Computed values

When the gas-phase insertion AlCl3 + SiCl2 → Al(SiCl3)Cl2 is calculated with r2SCAN-D4//ωB97X-D3(BJ), the enthalpy of reaction at 298 K is -99.1 kJ/mol.